Cd2HgMg2S5 in R3m, rhombohedral by HISS => calculated smallest valence-to-conduction band gap at the same k-point 2.368 eV, directionally averaged hole effective mass (harmonic mean) 0.493 mₑ